Crystal & Case & Functional & Remark & Result \\
\hline
W(110) surface with a 1/2 ML (2×1) oxygen overlayer in threefold sites & surface W atom (bonded to 2 O and 10 W, and to S of the adsorbate; 1.1 Å below the adsorbate-free surface's top heavy atom) beside reacted EtSH (split into C2H5S (on W) and H (on W)), coverage 0.88 per nm² & RPBE ΔSCF on r²SCAN+rVV10 geometries & its lab check passed, but had no case like this; other products may be lower & W 4f7/2 core-level binding energy (CLBE, Fermi-level reference, aligned to one measured peak) 31.84 eV; W 4f7/2 core-level shift with respect to the substrate line 0.45 eV \\
amorphous Al$_2$O$_3$ with 7.2 OH groups/nm² & W atom (in a molecule with no bond to the surface; bonded to 6 C) of intact adsorbed W(CO)6, coverage 0.90 per nm² & PBEsol ΔSCF on r²SCAN+rVV10 geometries & its lab check passed, but had no case like this; one small patch, and a learned potential made the glass; the surface is metastable, as it has a lower form; its calibration, in a metal, may not carry over; a bond of the surface opens; less sure for a transition metal in a compound & E$_B$(W 4f7/2) (adsorbate-free surface E$_{vac}$ = 0, calibrated to one experimental line) 37.07 eV \\
clean (101) face of TiO$_2$ in the anatase structure & W atom (bonded to 6 C) of intact adsorbed W(CO)6, coverage 0.86 per nm² & r²SCAN ΔSCF on r²SCAN+rVV10 geometries & its lab check passed, but had no case like this; its calibration, in a metal, may not carry over; less sure for a transition metal in a compound & E$_B$(W 4f7/2) (adsorbate-free surface E$_{vac}$ = 0, calibrated to one experimental line) 37.86 eV \\
bare Ge(100) p(2×2) surface with tilted dimers & W atom (bonded to 6 F, and to Ge of the surface) of intact adsorbed WF6, coverage 0.78 per nm² & PBEsol ΔSCF on r²SCAN+rVV10 geometries & its lab check passed, but had no case like this; partly dissociated, with a bond stretched by over 18%; its calibration, in a metal, may not carry over; less sure, as electrons probably drifted into a level that the hole pulls down; less sure for a transition metal in a compound & E$_B$(W 4f7/2) (adsorbate-free surface E$_{vac}$ = 0, calibrated to one experimental line) 40.24 eV \\